{"compound": "Cu₂AuSbS₄", "space_group": "I4̄2m", "system": "Ni on the Au site (Ni_Au), 1 in 4", "method": "r²SCAN", "substitution energy [eV]": -0.73}